{"compound": "KTc(SO4)2", "space_group": "R-3", "method": "r2SCAN shifted to the HSE06 gap", "calculated absorption onset energy minus bandgap [eV]": 0.08, "threshold energy for direct absorption of 10 per micrometer [eV]": 5.84, "α_direct at λ = 589 nm [per μm]": 0.00, "ideal solar cell efficiency for a 0.5 μm thick absorber with direct absorption only [%]": 7.5}
{"compound": "Ca₆AgGa₂ intermetallic", "space_group": "No. 136", "method": "r2SCAN meta-GGA", "L* (CIELAB colour)": 85, "CIE 1976 a* coordinate": 2, "b* coordinate in CIELAB colour space": 2, "CIE 1976 a,b chroma": 2}
{"compound": "Cu₂(NO₃)₄·5H₂O", "space_group": "No. 15", "method": "HSE06 hybrid DFT", "calculated smallest valence-to-conduction band separation at the same k-point [eV]": 4.33}
{"compound": "iron titanium oxide Fe₉Ti₇O₂₄", "space_group": "No. 1", "method": "r2SCAN+U", "shear modulus G [GPa]": 69.2, "modulus of elasticity in tension [GPa]": 185, "ν": 0.33, "mass per unit volume [g/cm3]": 4.81, "modulus of hydrostatic compression [GPa]": 182, "universal anisotropy index (5G_V/GR + KV/KR − 6)": 0.23}
{"compound": "C₁₆H₁₆BClFeO₃", "space_group": "No. 2", "method": "HSE06 hybrid DFT", "calculated Eg [eV]": 5.01}
{"compound": "Ce₂O₉P₂", "space_group": "No. 64", "method": "HSE06 hybrid DFT", "calculated Eg [eV]": 3.53}
{"compound": "C2H6MnO6", "space_group": "P21/c", "method": "HSE06 hybrid DFT", "maximum absolute local magnetic moment on Mn (atomic-sphere integration) [Bohr magnetons]": 4.29}
{"compound": "FrEuBi", "space_group": "P4/nmm", "method": "r2SCAN+rVV10 shifted to the HSE06 gap", "calculated absorption onset energy minus bandgap [eV]": 0.25, "threshold energy for direct absorption of 10 per micrometer [eV]": 1.66, "α_direct at λ = 589 nm [per μm]": 7.3, "ideal solar cell efficiency for a 0.5 μm thick absorber with direct absorption only [%]": 25.3}